DFT results

* orthorhombic CsSmSiS4 (space group P212121): r²SCAN+rVV10 density 3.87 g/cm³, energy above competing phases -53 meV/atom; vs observed: CsSmSiS4 (orthorhombic): density 3.814 g/cm³ (single crystal, X-ray density)
* orthorhombic intermetallic Hf2Ni3Al5 (space group Cmc21): DFT-r2SCAN density 7.47 g/cm³, energy above competing phases 53 meV/atom, cohesive energy 5.07 eV/atom, states at Fermi level 0.37 per eV per atom